Calculated properties

Cs2NaMo3F12 in R-3m, no. 166 was studied in r2SCAN+U shifted to the HSE06 gap, where its direct optical absorption onset E_onset at 1 μm⁻¹ equals 4.82 eV, its calculated onset–gap separation (E_onset − E_gap) equals 1.32 eV, its direct optical absorption onset E_onset at 10 μm⁻¹ equals 7.67 eV, its α at 589 nm (direct transitions only) equals 0.00 per μm and its ideal PCE at 0.5 μm absorber thickness (direct transitions only) equals 0.0 %.
C10H12Cu2N10O2 in P21/c was studied in r2SCAN+rVV10 shifted to the HSE06 gap, where its direct optical absorption onset E_onset at 1 μm⁻¹ equals 4.02 eV, its calculated onset–gap separation (E_onset − E_gap) equals 0.03 eV, its direct optical absorption onset E_onset at 10 μm⁻¹ equals 4.02 eV, its α at 589 nm (direct transitions only) equals 0.00 per μm and its ideal PCE at 0.5 μm absorber thickness (direct transitions only) equals 0.0 %.
Within r2SCAN+U shifted to the HSE06 gap, Bi5FeTi3O15 in Cm is found to have a direct optical absorption onset E_onset at 1 μm⁻¹ of 4.08 eV, a calculated onset–gap separation (E_onset − E_gap) of 0.47 eV, a direct optical absorption onset E_onset at 10 μm⁻¹ of 4.76 eV, an α at 589 nm (direct transitions only) of 0.00 per μm and an ideal PCE at 0.5 μm absorber thickness (direct transitions only) of 0.1 %.
Within r2SCAN shifted to the HSE06 gap, CsSr2TaO5 in Immm, no. 71 is found to have a direct optical absorption onset E_onset at 1 μm⁻¹ of 5.22 eV, a calculated onset–gap separation (E_onset − E_gap) of 0.28 eV, a direct optical absorption onset E_onset at 10 μm⁻¹ of 5.63 eV, an α at 589 nm (direct transitions only) of 0.00 per μm and an ideal PCE at 0.5 μm absorber thickness (direct transitions only) of 0.0 %.